Computed values

HSE06 hybrid DFT gives ZrIrP (space group F-43m, no. 216) a theoretical direct band gap of 1.604 eV.
optB88-vdW predicts that Lu<sub>2</sub>In<sub>2</sub>GaN<sub>5</sub> (space group R-3m, no. 166) has an atomic volume of 12.7 Å³/atom.
r2SCAN meta-GGA predicts that La<sub>6</sub>As<sub>2</sub>Se<sub>3</sub>S (space group C2, no. 5) (lattice parameters set to La<sub>6</sub>P<sub>2</sub>Se<sub>3</sub>S values) (remark: without LO-TO splitting) has an ω<sub>max</sub>(Γ) of 234 cm^-1.
MS1 predicts that W<sub>2</sub>MoS<sub>5</sub>Te (space group Cm, no. 8) (remark: doubtful: it includes the strain energy of another functional's geometry) has an E<sub>form</sub> of -0.65 eV/atom.
DFT (PBEsol) predicts that PbSi<sub>3</sub> (space group C2/m, no. 12) (remark: without LO-TO splitting) has an ω<sub>max</sub>(Γ) of 496 cm^-1.
TM predicts that AlB<sub>3</sub>P<sub>4</sub> (space group R3m, no. 160) has a theoretical energy gap of 0.00 eV.
PET-OMAD-S (machine-learned potential) gives TiW<sub>2</sub>Pt (space group Ama2, no. 40) an atomic volume of 15.4 Å³/atom.
r2SCAN meta-GGA predicts that Nb<sub>3</sub>Mn (space group Cmmm, no. 65) has a density of 8.551 g/cm^3, an average nearest-neighbor distance of 2.597 Å, an a-axis length of 3.229 Å, a length of lattice vector b of 4.600 Å, a c of 8.725 Å and an average distance from the Nb site to its first coordination shell of 2.928 Å.
HSE12s predicts that Sr<sub>3</sub>CuAg<sub>2</sub>As<sub>3</sub> (space group R32, no. 155) has an average DOS within approximately ±0.2 eV of the Fermi level of 0.051 states/eV per atom.
PET-OMat-S (machine-learned potential) gives HfTaAsP (space group P6<sub>3</sub>mc, no. 186) (remark: without LO-TO splitting) an ω<sub>max</sub>(Γ) of 396 cm^-1.
PBEsol+DMFT gives Ta<sub>2</sub>Ru<sub>2</sub>VN<sub>5</sub> (space group P-6m2, no. 187) a largest screened d-shell local moment in the paramagnetic phase of 0.325 Bohr magnetons, an instantaneous d-shell moment (maximum over sites) of 1.681 Bohr magnetons and a quasiparticle mass enhancement of 1.244.
SevenNet-l3i5 (machine-learned potential) predicts that BaZrSb<sub>2</sub>O<sub>8</sub> (space group P-3m1, no. 164) has a softest optical mode frequency at q = 0 (negative if unstable) of -63.09 cm^-1.
optB88-vdW predicts that In4P2BiSb (space group P3m1) has an atomic volume of 31.8 Å³/atom.
DFT (PBEsol) gives FrK<sub>2</sub>I<sub>2</sub>Cl (space group Cm, no. 8) a θ<sub>D</sub> from elastic constants of 118.0 K.
PET-OMAD-S (machine-learned potential) predicts that Zn<sub>5</sub>S<sub>2</sub>Te<sub>3</sub> (space group I-4m2, no. 119) has a K<sub>0</sub> of 57 GPa.
mBEEF gives Pb<sub>3</sub>Ge<sub>5</sub> (space group Amm2, no. 38) an average DOS within approximately ±0.2 eV of the Fermi level of 0.173 states/eV per atom.
r2SCAN-L predicts that YTiIrZn (space group F-43m, no. 216) (lattice parameters set to YScIrZn values) has an average DOS within approximately ±0.2 eV of the Fermi level of 0.792 states/eV per atom and an average band velocity magnitude at E<sub>F</sub> of 2.583 10⁵ m/s.
r2SCAN+D3(BJ)-ATM predicts that Al<sub>4</sub>NP<sub>3</sub> (space group R3m, no. 160) has a hole effective mass m<sub>h</sub>* harmonically averaged over directions of 0.408 m_e.
r2SCANh predicts that LaLu<sub>3</sub>O<sub>6</sub> (space group Pmn2<sub>1</sub>, no. 31) ((100) in-plane biaxial strain of -1%) has a theoretical energy gap of 3.74 eV.
DFT (PBEsol) gives Zr<sub>2</sub>TiRh (space group P4/mmm, no. 123) an average DOS within approximately ±0.2 eV of the Fermi level of 1.317 states/eV per atom, an average band velocity magnitude at E<sub>F</sub> of 2.592 10⁵ m/s, a Hill shear modulus of 45.32 GPa, a Hill Young's modulus E<sub>H</sub> of 122.3 GPa, a C<sub>11</sub> of 186.0 GPa and a C<sub>12</sub> of 120.1 GPa.
DFT-LDA gives InGaP<sub>2</sub> (space group P3m1, no. 156) (external pressure of 1 GPa) a theoretical energy gap of 0.68 eV. Measurements on Ga0.5In0.5P (alloy, F-43m) at ambient pressure find a band gap of 1.9 eV (298 K, direct, random alloy (disordered Ga/In)).
vdW-DF gives Sr<sub>2</sub>IrRhN<sub>2</sub> (space group Pmmm, no. 47) an E<sub>form</sub> of -0.87 eV/atom.
DFT (PBEsol) gives Zn<sub>2</sub>InNO<sub>2</sub> (space group Cmc2<sub>1</sub>, no. 36) a softest optical mode frequency at q = 0 (negative if unstable) of 85.42 cm^-1.
DFT (PBEsol) gives MnPtBr6 (space group R-3) an E<sub>form</sub> of -0.55 eV/atom.